Simulation summary

Q: What does r2SCAN meta-GGA give for Rh4YGe2 in Pnma?
A: The average QTAIM atomic volume of Y is 13.4 Å3, the average QTAIM atomic volume of Rh is 17.3 Å3 and the average QTAIM atomic volume of Ge is 13.1 Å3.